Fe substituting for Mo (site 3 of 3) in WMo3S6Te2 [P3m1] (8.33% Fe) was studied in DSH (remark: doubtful: the moment doesn't fit the electron count, so bands are partly filled on this k-mesh), where its calculated gap between filled and empty levels equals 0.000 eV, its net spin moment of the cell equals 2.503 μB and its largest spin moment on one atom equals 3.843 μB.

Within PBEsol, a neutral V_In center in InGa2As2Sb [Cm] (36-atom host supercell) is found to have a calculated gap between filled and empty levels of 0.000 eV.

BaPt [P63/mmc] was studied in WC, where its calculated gap between filled and empty levels equals 0.000 eV.

Within r²SCAN0, Ge substituting for P in P2S5 [C2/c] (1 in 8) is found to have a calculated gap between filled and empty levels of 2.002 eV, a net spin moment of the cell of 1 μB and a largest spin moment on one atom of 0.404 μB.

A neutral Sr_i center in NaSrVF6 [P312] (27-atom host supercell) was studied in HSE06 (remark: doubtful: the k-mesh, or the interpolation on it, may be too coarse), where its calculated gap between filled and empty levels equals 0.056 eV.

Sb substituting for Se (site 3 of 3) in Si2SSe3 [Cm] (1 in 18) was studied in SOGGA11, where its calculated gap between filled and empty levels equals 0.364 eV.

A Ti_Cu center in roquesite (copper indium sulfide) (25% Ti doping) was studied in rMS-RPBEl (remark: doubtful: the moment doesn't fit the electron count, so bands are partly filled on this k-mesh), where its calculated gap between filled and empty levels equals 0.000 eV.

Bi substituting for Te in InSiTe3 [P-31m] (1 in 18) was studied in PBEsol+D3, where its calculated gap between filled and empty levels equals 0.000 eV.

Within r²SCAN, a neutral V_P center (site 3 of 3) in Ga7P3Sb4 [Cm] (42-atom host supercell) is found to have a calculated gap between filled and empty levels of 0.000 eV.

A neutral V_S center (site 1 of 5) in WMo2S5Te [P3m1] (36-atom host supercell) was studied in r²SCANh, where its calculated gap between filled and empty levels equals 0.000 eV.

Within HSE06, a Li_Nb center in M-yttrium niobate (1 out of 8) is found to have a calculated gap between filled and empty levels of 2.651 eV, a net spin moment of the cell of 4 μB and a largest spin moment on one atom of 0.722 μB.

Within vdW-DF3-opt1, a neutral Sn_Si center (site 4 of 5) in ordered Sn0.2Si0.8 [Cm] (30-atom host supercell) is found to have a calculated gap between filled and empty levels of 0.105 eV.